First-principles data

otherwise H-covered Si(001)-2×1, reaction SiH3Cl(g) → SiH3* + Cl* (dissociative adsorption; SiH3 goes to the Ge atom and Cl to the Si atom) at neighbouring atoms of two dimers in one row (bare Si and bare Ge), 2.36 nm² cell by r2SCAN+rVV10 -> interatomic distance of the newly created Si-Ge bond in the reaction product 2.38 Å, interatomic distance of the newly created Cl-Si bond in the reaction product 2.09 Å
clean Ge(001)-2×1, strained by −1.5% in its plane, reaction Si2H6(g) → Si2H5* + H* (dissociative adsorption) at the two atoms of one dimer (bare Ge and bare Ge), 2.48 nm² cell by r2SCAN+rVV10 -> interatomic distance of the newly created Si-Ge bond in the reaction product 2.38 Å, interatomic distance of the newly created H-Ge bond in the reaction product 1.54 Å